{"formula": "RuSi", "sg": "Pm3̄m, cubic", "case": "manganese impurity atoms dissolved, rich limits set by the pure elements or spontaneous vacancies, ignoring other compounds", "xc": "PBEsol on r2SCAN geometries", "remark": "the same calculation in r2SCAN missed its lab check; this route is in doubt", "activation energy for Ru-vacancy-mediated diffusion at equilibrium under Ru-rich conditions, referenced to the most stable site [eV]": 5.88, "activation energy for Ru-vacancy-mediated diffusion at equilibrium under Si-rich conditions, referenced to the most stable site [eV]": 4.96}
{"formula": "Ru₂Al₃", "sg": "I4/mmm, tetragonal", "case": "sodium impurity atoms dissolved, rich limits set by the pure elements or spontaneous vacancies, ignoring other compounds", "xc": "optB86b-vdW on r2SCAN geometries", "remark": "the same calculation in r2SCAN missed its lab check; this route is in doubt", "activation energy for Ru-vacancy-mediated diffusion at equilibrium under Ru-rich conditions, referenced to the most stable site [eV]": 5.90, "activation energy for Al-vacancy-mediated diffusion at equilibrium under Ru-rich conditions, referenced to the most stable site [eV]": 2.79, "activation energy for Ru-vacancy-mediated diffusion at equilibrium under Al-rich conditions, referenced to the most stable site [eV]": 3.23, "activation energy for Al-vacancy-mediated diffusion at equilibrium under Al-rich conditions, referenced to the most stable site [eV]": 5.69}